When Fe5Ga (space group C2/m) is calculated with HSE06, the net spin moment is 2.27 μB/atom.

When As2 Ca1 Eu1 Ge1 (space group Cm, no. 8) is calculated with PBEsol, the formation enthalpy is -0.86 eV atom⁻¹.

We ran r2SCAN on B2 Ir5 Mg2 Ti1 (space group P4/mbm, no. 127) (remark: doubtful) and found that its density of electronic states g(E) within roughly 0.4 eV on either side of the Fermi level is 0.211 states/eV per atom.

We ran LDA on the (010) surface of Ca2CdAsBi (space group Cmc21) (8.1 Å film) and found that its E_vac − E_VBM is 3.05 eV.

When a neutral Ge vacancy (site 8 of 12) in Ge6C (space group R3m) (42-atom cell, C-rich) is calculated with TM (remark: doubtful: it includes the strain energy of another functional's geometry), the formation energy is 2.17 eV.

When Rh1 Ru6 (space group C2/m, no. 12) is calculated with HSE06, the cell volume per atom is 13.3 Å³ per atom.

When the (1 0 0) face of Ag1 Bi1 Cl6 Cs1 (space group C2, no. 5) (3.6-Å-thick slab) is calculated with HSE06 (remark: doubtful: the average over energy may be far from the value at the Fermi level itself, and can even change the other way), the density of electronic states g(E) within roughly 0.2 eV on either side of the Fermi level is 0.626 states/eV per atom.

When a neutral Pd vacancy (site 3 of 5) in ScPd14Au (space group P4/mmm) (32-atom cell, from the pure elements) is calculated with r2SCAN, the formation energy is 1.52 eV.

We ran r2SCAN on Ir1 Si2 Ti1 Y2 (space group P4̄m2, no. 115) and found that its net spin moment is 0.24 μB/atom.

When an Al_Pt center in 1T-platinum ditelluride (1 out of 9) is calculated with HSE06, the density of electronic states g(E) within roughly 0.4 eV on either side of the Fermi level is 0.201 states/eV per atom.

We ran HSE06 on Ag4 Ti1 (space group Immm, no. 71) and found that its calculated band gap is 0.00 eV.

When Sn substituting for In (site 6 of 6) in In6Te2Se3S (space group P3m1) (1 in 18) is calculated with r²SCAN+D3(BJ), the substitutional energy is 1.30 eV.

We ran HSE12 on a thin film exposing the (100) face of Mn1 Si1 Sr1 (with a thickness of about 10 Å, orientation given in the ordered crystal's own axes) and found that its net spin moment is 1.10 μB/atom.

We ran MS-B86bl on an Au_Ir center in Al3 Ir1 Mg2 (space group R3̄m, no. 166) (1 out of 8) (remark: doubtful: it includes the strain energy of another functional's geometry) and found that its substitutional energy is 0.90 eV.

We ran HSE06 on the (0 1 0) face of B4 Nb1 Ti2 (space group Immm, no. 71) (8.1-Å-thick slab) and found that its density of electronic states g(E) within roughly 0.2 eV on either side of the Fermi level is 0.282 states/eV per atom.

When the (001) surface of CaPtSi (space group P213) (12.6 Å film) is calculated with HSEsol (remark: doubtful: it includes the strain energy of another functional's geometry), the E_surf is 1.46 J m⁻².